PtCu7 in Fm-3m by Ziman's formula (on r2SCAN's electron-phonon coupling, with PBEsol's spin-orbit correction) → relative increase in electron-phonon resistivity with temperature at 300 K in r²SCAN (spin-orbit correction included, if any) 0.362 % per K
RbSeO2F in Pnma by DFT (r2SCAN) → D_calc 3.79 g/cm3, E_hull (compound itself excluded from the hull) -31 meV per atom, cohesive energy 3.62 eV atom⁻¹